DFT results

1. 3C-SiC (space group F-43m), Fe on Si's site, neutral, 1e20 defects/cm³: r2SCAN + T-matrix and Boltzmann transport (remark: this method missed its lab check; may not be converged in the phonon mesh) reduction of the lattice thermal conductivity at 300 K 43 %, added thermal resistivity at 300 K 1.5 m K/kW